{"formula": "SrPt2ZnIn", "sg": "I-4m2", "case": "Hg substituting for Zn, 1 in 5", "xc": "vdW-DF3-opt1", "remark": "doubtful: it includes the strain energy of another functional's geometry", "substitution energy E_sub [eV]": 0.44}
{"formula": "Cu2ZnIn2S5", "sg": "P1", "case": "Hg-for-In substitution (site 1 of 2), 1 out of 8", "xc": "HSE06", "substitution energy E_sub [eV]": 2.06}
{"formula": "In2GaP2Sb", "sg": "Imm2", "case": "Pb-for-Ga substitution, 1 out of 5", "xc": "PET-MAD-S 1.6 (machine-learned potential)", "substitution energy E_sub [eV]": 1.42}
{"formula": "CuInBrI3", "sg": "P1", "case": "Al-for-In substitution, 1 out of 5", "xc": "PBEsol", "substitution energy E_sub [eV]": -0.79}
{"formula": "Ca2Ir4InGe3", "sg": "C222", "case": "Pt substituting for Ir (site 1 of 3), 1 in 12", "xc": "SevenNet-l3i5 (machine-learned potential)", "substitution energy E_sub [eV]": -0.37}
{"formula": "Al8AsSb7", "sg": "P3m1", "case": "Se-for-Sb substitution (site 2 of 7), 1 out of 21", "xc": "r2SCAN+D3(BJ)", "remark": "doubtful", "substitution energy E_sub [eV]": -0.04}
{"formula": "InAlPSb", "sg": "R3m", "case": "Mg-for-In substitution (next to 4 Sb), 1 out of 8", "xc": "r2SCAN", "substitution energy E_sub [eV]": -0.54}
{"formula": "TaSn2SSe5", "sg": "P3m1", "case": "Pb-for-Sn substitution (next to 6 Se), 1 out of 8", "xc": "HSE06+D3(BJ)", "remark": "doubtful: it includes the strain energy of another functional's geometry", "substitution energy E_sub [eV]": 1.38}
{"formula": "PdHgRh2O6", "sg": "Cmmm", "case": "F-for-O substitution (2-fold site), 1 out of 18", "xc": "r2SCAN+D3(BJ)", "substitution energy E_sub [eV]": -1.59}
{"formula": "CsAg2Br3", "sg": "Cmcm", "case": "S-for-Br substitution (4-fold site), 1 out of 12", "xc": "PBEsol", "substitution energy E_sub [eV]": 1.53}
{"formula": "In2Al5As6Sb", "sg": "Cm", "case": "Pb substituting for Al (site 1 of 5), 1 in 10", "xc": "r2SCAN+SOC", "remark": "doubtful: it includes the strain energy of another functional's geometry", "substitution energy E_sub [eV]": 1.95}
{"formula": "Sc2CS", "sg": "P63/mmc", "case": "Sb-for-S substitution, 1 out of 8", "xc": "r2SCAN+SOC", "substitution energy E_sub [eV]": 4.49}